Simulation summary

1. Au8AgZn6, (0001) film, about 11 Å thick (on the ordered crystal's own axes), with Ni for the outermost Au: HSE density of states within about 0.2 eV of the Fermi energy 0.311 states/eV per atom
2. W3Ta5(110) [#123], 11.4 Å thick film: optB88-vdW vacuum work function 4.43 eV
3. V3WAl2C2 [P3m1], (11-20) surface, 4.4 Å film: GGA-PBEsol vacuum work function 4.11 eV
4. RuZr6Te2 [#189]: PET-OMat-S (machine-learned potential) stiffness matrix element C44 54.08 GPa, Poisson's ratio (Hill) 0.338, polycrystalline longitudinal sound velocity 4.486 km s⁻¹, S-wave velocity of the polycrystalline material 2.222 km s⁻¹, θD^el 265.7 K
5. ordered Sn0.1Si0.9 [#82], neutral Sn monovacancy, 40-atom cell, Sn-rich growth conditions: vdW-DF-C09 (remark: doubtful: it includes the strain energy of another functional's geometry) formation enthalpy 3.53 eV
6. Nb2YB6(10-10) [#191], 9.4 Å thick film: r²SCAN average nearest-neighbour interatomic distance 2.013 Å, height difference between the highest and lowest nuclei in the film 7.888 Å, smallest interatomic separation 1.748 Å
7. SnPd2Pt2, thin (100)-oriented layer, film thickness ca. 9 Å, Miller indices {100} in the underlying tetragonal lattice, Ni substitution at the outermost Pd positions: HSE density of states within about 0.2 eV of the Fermi energy 0.337 states/eV per atom, spin polarization ratio near the Fermi energy -6.74 %, maximum local spin moment 1.040 Bohr magnetons
8. BaSr7Pb2Te10 [Amm2]: GGA-PBEsol E_form -1.45 eV atom⁻¹